Simulation summary

Within HSE06 on r2SCAN geometries, a Zn atom (bonded to 4 O; 3.38 Å from the defect) at an O vacancy holding two H (charge 0; as two H on metals; the missing O was bonded to 3 In and 1 Zn; nearest metals In at 2.1 Å, In at 2.3 Å, Zn at 2.3 Å, In at 2.4 Å and Zn at 2.9 Å) in amorphous InGaZnO4 (a-InGaZnO4) (remark: such values missed their lab check; a learned potential made the glass; includes a lasting rearrangement of the glass) is found to have a QCC C_Q for Zn-67 of 22.1 MHz.
the gas-phase dissociative electron attachment e⁻ + GeMe3(dmae) → GeMe3 + dmae⁻ (dmae: 2-dimethylaminoethoxo) was studied in PBE0-D3(BJ)//ωB97X-D3(BJ) (remark: not checked against measurements), where its thermochemical threshold E_th(0 K) equals 2.16 eV.
AlN(10-10), with one OH on each top Al and one H on each top N, after adsorbing 1.1 HF per nm² (0.93 nm² cell) was studied in r2SCAN+rVV10 (remark: a rebuilt layer, which a real surface needn't reach; the starting surface has a lower form), where its mean atoms-in-molecules (AIM) charge by Bader partitioning for added F with Al coordination number 1 equals -0.91 e and its mean F-Al bond length for added F bonded to 1 Al equals 1.712 Å.
Within r2SCAN+rVV10, perovskite SrTiO3:Zr (1 Zr_Ti per 4 f.u.) ((110) film at -2% biaxial strain, space group P1) (remark: not checked against measurements; for one orientation of the dopants) is found to have an E(strained) − E(stress-free) of 64.1 meV per formula unit and a mean in-plane stress (positive for tension) of -7.2 GPa.
N_O in amorphous In-Ga-Zn-O (In:Ga:Zn = 2:1:3) (at an O site originally bonded to Ga at 1.89 Å, In at 2.09 Å, In at 2.19 Å) was studied in DD-PBE0 (remark: a learned potential made the glass; not checked against measurements, and a related check on crystals missed; one site in one model; may include the glass's own relaxation), where its (+/-) charge transition level below the CBM equals 0.64 eV and its (+/-) charge transition level above the VBM equals 2.25 eV.
Within r2SCAN with HSE06 band edges, a substitutional S impurity at the N site in silicon carbodiimide nitride (Aea2) (on the 8b site with 1 C neighbours at a mean 1.21 Å) (remark: such peaks were too low in GaN; this method missed its lab check on levels) is found to have a vertical emission energy for radiative electron capture by the +1 state of 1.73 eV.
Within r2SCAN+rVV10, a 5-layer stack of WSe2 in AbA BcB CbC BaB AcA stacking (sites lettered from the bottom, anions in capitals) (remark: not checked against measurements) is found to have a CB edge position (0.53 of the way from the zone centre to K) vs. top vacuum level of -3.915 eV, a wavefunction weight on layer 1 from the bottom at the conduction band edge E_c of 16 %, a wavefunction weight on layer 2 from the bottom at the conduction band edge E_c of 34 %, a wavefunction weight on layer 3 from the bottom at the conduction band edge E_c of 35 %, a wavefunction weight on layer 4 from the bottom at the conduction band edge E_c of 13 % and a wavefunction weight on layer 5 from the bottom at the conduction band edge E_c of 3 %.
Within scalar-relativistic r2SCAN, the He + Rb system (two neutral atoms in free space) (lowest electronic state found, the interaction energy over the bare nuclei's repulsion) (remark: not checked against measurements) is found to have a screening function χ at an internuclear separation of 2.2 Å of 0.000987, a screening function χ at an internuclear separation of 2.4 Å of 0.000630, a screening function χ at an internuclear separation of 2.6 Å of 0.000444, a screening function χ at an internuclear separation of 2.8 Å of 0.000342, a screening function χ at an internuclear separation of 3 Å of 0.000279 and a screening function χ at an internuclear separation of 3.25 Å of 0.000224.